{"formula": "rhombohedral BiClF2", "sg": "R3m", "xc": "vdW-DF-cx", "magnetic moment [μ_B/atom]": 0.00}
{"formula": "orthorhombic K2PtH2", "sg": "Fdd2", "xc": "r²SCAN", "magnetic moment [μ_B/atom]": 0.00}
{"formula": "tetragonal Li3Pt2Bi2", "sg": "I-42d", "xc": "r²SCAN", "magnetic moment [μ_B/atom]": 0.00}
{"formula": "triclinic Pb5Te3I4", "sg": "P-1", "xc": "r²SCAN+rVV10", "magnetic moment [μ_B/atom]": 0.00}
{"formula": "orthorhombic ReO2", "xc": "r²SCAN", "magnetic moment [μ_B/atom]": 0.00}
{"formula": "Sr2PbO3", "sg": "P-3m1", "xc": "r²SCAN", "magnetic moment [μ_B/atom]": 0.00}
{"formula": "Sr5Ca4C9S3", "sg": "P21", "xc": "r²SCAN", "magnetic moment [μ_B/atom]": 0.00}
{"formula": "Heusler Pd2ZrIn", "xc": "GGA-PBE", "magnetic moment [μ_B/atom]": 0.00}
{"formula": "trigonal NaMgHfH5", "sg": "P3m1", "xc": "r²SCAN", "magnetic moment [μ_B/atom]": 0.00}
{"formula": "rhombohedral LaCoBe2", "sg": "R-3m", "xc": "GGA-PBEsol", "magnetic moment [μ_B/atom]": 0.00}
{"formula": "tetragonal K2SnBi", "sg": "P4/mmm", "xc": "r²SCAN+rVV10", "magnetic moment [μ_B/atom]": 0.00}
{"formula": "Tl2Te2Br", "sg": "Amm2", "xc": "r²SCAN+rVV10", "magnetic moment [μ_B/atom]": 0.00}